Ru2PAs [Pmc21], (010) surface, 6.5 Å film by DFT-PBEsol (remark: doubtful: it includes the strain energy of another functional's geometry) → surface energy σ 2.34 J/m^2
PtAl (110) surface [P4/mmm], 18.1 Å thick film by MACE-MPA-0 (machine-learned potential) → surface energy σ 0.81 J/m^2
Zn5S2Se2Te (100) surface [Imm2], 8.0 Å thick film by MACE-MPA-0 (machine-learned potential) → surface energy σ 0.27 J/m^2
NiHg2CdPb2 (11-20) surface [R-3m], 7.0 Å thick film by DFT-PBEsol → surface energy σ 0.54 J/m^2
W3GeSi5 (100) surface [Fmm2], 9.1 Å thick film by r2SCAN+SOC (remark: doubtful: it includes the strain energy of another functional's geometry) → surface energy σ 2.25 J/m^2
dhcp Co [P63/mmc], (10-10) surface, 8.6 Å film by DFT-PBE → surface energy σ 2.27 J/m^2 [expt.: Co (phase not stated): mean surface energy 2.282 J/m² (high temperature, printed temperature unit doubtful)]
ZrGeTe (100) surface [P4/nmm], 7.8 Å thick film by SevenNet-0 (machine-learned potential) → surface energy σ 1.00 J/m^2
ordered In0.5Sc0.5N (11-20) surface [P3m1], 3.5 Å thick film by DFT-PBEsol → surface energy σ 1.41 J/m^2
ordered Ga0.5Al0.5N (110) surface [P4/mmm], 8.3 Å thick film by r2SCAN+SOC → surface energy σ 1.25 J/m^2
SrCuO2 [Cmcm], (001) surface, 5.9 Å film by PBE+D3(BJ) → surface energy σ 1.21 J/m^2
SrCdSbF [P4/nmm], (100) surface, 8.9 Å film by DFT-PBEsol → surface energy σ 0.57 J/m^2
barium monosilicide (BaSi) [Cmcm], (001) face, 4.1 Å thick film by DFT-PBE (remark: doubtful: it includes the strain energy of another functional's geometry) → surface energy σ 0.50 J/m^2
Ru3Ga [P63/mmc], (0001) surface, 8.7 Å film by SevenNet-l3i5 (machine-learned potential) → surface energy σ 1.90 J/m^2
AuCuSn8 [C222], (100) surface, 6.7 Å film by revPBE (remark: doubtful: it includes the strain energy of another functional's geometry) → surface energy σ 0.37 J/m^2
MgSiP2 [Pna21], (010) surface, 8.1 Å film by DFT-PBEsol (remark: doubtful: it includes the strain energy of another functional's geometry) → surface energy σ 0.74 J/m^2
Hf2P2S [P-3m1], (10-11) surface, 6.2 Å film by WC (remark: doubtful: it includes the strain energy of another functional's geometry) → surface energy σ 1.07 J/m^2